First-principles data

Within DFT-HSE06, Zr on B's site in free-standing monolayer h-BN (remark: depends on the cell's size; not checked against measurements) is found to have a neutral formation energy E_f⁰ (hcp Zr, α-B references) of 4.16 eV.

Pb substitutional at the Te site of freestanding single-layer 2H-MoTe2 was studied in rev-vdW-DF2 (remark: a lower bound, as the guest's own compounds aren't counted; not checked against measurements), where its ΔEf, neutral charge state, Mo-rich, Pb supplied by fcc Pb equals 1.78 eV and its ΔEf, neutral charge state, Te-rich, Pb supplied by fcc Pb equals 2.05 eV.

Nb on W's site beside C on Se's site in free-standing monolayer 2H-WSe2 was studied in rev-vdW-DF2 (remark: not checked against measurements), where its formation energy when neutral (from bcc Nb, graphite, bcc W and solid Se) equals 2.21 eV.

Within rev-vdW-DF2, Ru on Se's site in free-standing monolayer 2H-MoSe2 (remark: a lower bound, as the guest's own compounds aren't counted; not checked against measurements) is found to have a formation enthalpy of the neutral defect, ΔHf(q = 0), Mo-rich, Ru chemical potential set by hcp Ru of 3.81 eV and a formation enthalpy of the neutral defect, ΔHf(q = 0), Se-rich, Ru chemical potential set by hcp Ru of 4.73 eV.

Sb on S's site in free-standing monolayer 1T-PtS2 was studied in rev-vdW-DF2 (remark: not checked against measurements), where its charge-neutral formation energy, solid Sb and α-S references equals 1.24 eV.

Within rev-vdW-DF2, 1T-PtSe2 (monolayer, free-standing), defect: Cr adatom (remark: the same atoms are lower as another defect; not checked against measurements) is found to have a formation energy of the neutral defect relative to bulk bcc Cr of 2.29 eV.

S_Te point defect in suspended monolayer GaTe was studied in DFT-HSE06 (remark: not checked against measurements), where its formation energy of the neutral defect with α-S and solid Te as references equals -0.42 eV.

Within DFT-HSE06, Nb on W's site beside Cl on S's site in free-standing monolayer 2H-WS2 (remark: a lower bound, as the guest's own compounds aren't counted; not checked against measurements) is found to have a formation energy in the neutral charge state (W-rich, bcc Nb and Cl2 gas as the Nb and Cl reservoirs) of -2.29 eV and a formation energy in the neutral charge state (S-rich, bcc Nb and Cl2 gas as the Nb and Cl reservoirs) of -3.66 eV.

gold adatom on a single layer of TiS3 in vacuum, with no substrate was studied in rev-vdW-DF2 (remark: depends on the cell's size; a carrier spreads over the cell; not checked against measurements), where its E^f[D^0] with fcc Au as the Au reservoir equals 1.81 eV.

Within r²SCAN+rVV10, Se at the S position paired with a vacancy of S across the layer in a free-standing 2H-MoS2 monolayer (remark: not checked against measurements) is found to have a charge-neutral formation energy, solid Se and α-S references of 3.41 eV.

Within rev-vdW-DF2, CH_S in free-standing monolayer 1T-ZrS2 (remark: a carrier spreads over the cell; a lower bound, as the guest's own compounds aren't counted; not checked against measurements) is found to have an E_form (neutral), Zr-rich, C from graphite and H from H2(g) of 1.38 eV and an E_form (neutral), S-rich, C from graphite and H from H2(g) of 3.73 eV.

OH on S's site in free-standing monolayer GeS (puckered) was studied in DFT-HSE06 (remark: a lower bound, as the guest's own compounds aren't counted; not checked against measurements), where its charge-neutral formation energy, Ge-rich limit, with O2 and H2 molecules as the O and H references equals -1.04 eV and its charge-neutral formation energy, S-rich limit, with O2 and H2 molecules as the O and H references equals -0.60 eV.